First-principles data

We ran PET-OMat-S (machine-learned potential) on Pt3Ni3Ge2Si [Pm] (-4.5% biaxial strain in the (001) plane, other dimensions held) and found that its energy relative to the unstrained structure is 75.16 meV per atom and its average in-plane stress (σ_xx + σ_yy)/2 (tensile > 0) is -22.15 GPa.

We ran PET-MAD-S 1.6 (machine-learned potential) on orthorhombic ordered Ni2Ge0.5Si0.5 [Pmn21] (uniaxially strained by -1% along [010]) and found that its energy relative to the unstrained structure is 0.504 meV per atom and its applied uniaxial stress (σ > 0 for tension) is -1.495 GPa.

We ran TPSS on cubic S (sulfur) [Pm-3m] (uniaxially strained by +0.5% along [111]) (remark: doubtful: the k-mesh, or the interpolation on it, may be too coarse) and found that its energy relative to the unstrained structure is -0.117 meV per atom and its applied uniaxial stress (σ > 0 for tension) is -0.183 GPa.

We ran SevenNet-l3i5 (machine-learned potential) on rhombohedral Bi7Pt4Sb [R3] (shear strain of +5.4% between the [1-100] and [11-20] directions) and found that its energy relative to the unstrained structure is 3.235 meV per atom and its shear stress σ_s is 0.733 GPa.

When tetragonal SrRuO3 (SRO) [I4/mcm] (under biaxial strain of +2% in the (001) plane) is calculated with MACE-MPA-0 (machine-learned potential), the energy relative to the unstrained structure is 5.172 meV per atom and the average in-plane stress (σ_xx + σ_yy)/2 (tensile > 0) is 3.257 GPa.

We ran PET-OMat-S (machine-learned potential) on zinc-blende CdS [F-43m] (-0.75% uniaxial strain along [111]) and found that its energy relative to the unstrained structure is 0.299 meV per atom and its applied uniaxial stress (σ > 0 for tension) is -0.498 GPa.

We ran PET-MAD-S 1.6 (machine-learned potential) on M'-YTaO4 [P2/c] (+1% biaxial strain in the (100) plane) and found that its energy relative to the unstrained structure is 1.969 meV per atom and its average in-plane stress (σ_xx + σ_yy)/2 (tensile > 0) is 2.580 GPa.

When tetragonal Al2AgCo [P4/mmm] (under biaxial strain of -3.6% in the (001) plane, other dimensions fixed) is calculated with PET-OMat-S (machine-learned potential), the energy relative to the unstrained structure is 34.76 meV per atom and the average in-plane stress (σ_xx + σ_yy)/2 (tensile > 0) is -12.19 GPa.

When TaMo2C3 [P-6m2] (+0.8% uniaxial strain along [0001]) is calculated with PET-OMat-S (machine-learned potential), the energy relative to the unstrained structure is 1.387 meV per atom and the applied uniaxial stress (σ > 0 for tension) is 5.073 GPa.

We ran Tersoff (force field) on SiO2 [C2/c] (-3% uniaxial strain along [010]) and found that its energy relative to the unstrained structure is 2.960 meV per atom and its applied uniaxial stress (σ > 0 for tension) is -1.971 GPa.

We ran MACE-MPA-0 (machine-learned potential) on tetragonal IrSrBaO4 [I4mm] (uniaxially strained by -3% along [100]) and found that its energy relative to the unstrained structure is 5.904 meV per atom and its applied uniaxial stress (σ > 0 for tension) is -4.435 GPa.

When wurtzite beryllium telluride (under biaxial strain of -3.6% in the (0001) plane) is calculated with SevenNet-l3i5 (machine-learned potential), the energy relative to the unstrained structure is 23.43 meV per atom and the average in-plane stress (σ_xx + σ_yy)/2 (tensile > 0) is -4.922 GPa.